Task: estimate the r2SCAN+rVV10 result for a shorted FeCAP made of (001)-oriented Pca21 Hf0.5Zr0.5O2 and Mo(110) electrodes (8 cation planes thick, ordered alloy, bcc Mo strained to fit the film, abrupt single-domain model, polarization counted from cubic fluorite, with Ta in place of all the outermost cations and 1/2 O added for each outermost cation at its top interface, polarized toward the top interface, planes counted from the interface that the polarization points away from) (remark: not checked against measurements).
Answer: out-of-plane polar cation-anion offset in cation plane 8 0.43 Å